First-principles data

r2SCAN predicts that ZnAl4As4Se [R3m] has a Debye temperature from elastic constants of 376.2 K.

PBEsol predicts that NbS [I41md] has a Debye temperature from elastic constants of 526.1 K.

PBEsol predicts that In4Al2P3As3 [P3m1] (on the lattice of In4Ga2P3As3) has a Debye temperature from elastic constants of 302.2 K.

PBEsol predicts that Li2MgCl2Br2 [Cmmm] has a Debye temperature from elastic constants of 255.1 K.

r2SCAN predicts that YAg5 [C2/m] (on the lattice of ScAg5) has a Debye temperature from elastic constants of 214.2 K.

r2SCAN gives Y2O [P-3m1] a Debye temperature from elastic constants of 330.8 K.

r2SCAN predicts that V4Co [Fmmm] (at 12 GPa) has a Debye temperature from elastic constants of 346.0 K.

MACE-MPA-0 (machine-learned potential) gives InBPAs [Pmn21] a Debye temperature from elastic constants of 295.6 K.

PBEsol predicts that Sr2LuAsO6 [C2/m] has a Debye temperature from elastic constants of 406.9 K.

HSE06 predicts that BaCa2Sn4 [Immm] has a Debye temperature from elastic constants of 203.1 K.

r2SCAN gives BaSrPb2Se4 [P2/m] a Debye temperature from elastic constants of 212.9 K.

PBEsol predicts that Mg3Hg2Se5 [I-4m2] has a Debye temperature from elastic constants of 185.2 K.

r2SCAN predicts that SrRhO6Br [P312] has a Debye temperature from elastic constants of 442.9 K.

PBEsol predicts that InGaS2Se [Cm] has a Debye temperature from elastic constants of 212.9 K.

PBEsol predicts that Be3ZnS2Te2 [P3m1] has a Debye temperature from elastic constants of 367.2 K.

r2SCAN gives Ni4Au3In3 [P2/m] a Debye temperature from elastic constants of 234.2 K.